Simulation summary

Y on In2AsP(001)
functional: r2SCAN meta-GGA
interface energy per unit area: -3.67 J m⁻²

NiAl on In2AsP(001)
functional: r2SCAN meta-GGA
interface energy per unit area: 1.18 J m⁻²

Sc2Sb/3C-SiC(001) interface
functional: r2SCAN meta-GGA
interface energy per unit area: 0.89 J m⁻²

Ag3Sn on Si(001)
functional: r2SCAN meta-GGA
interface energy per unit area: 0.92 J m⁻²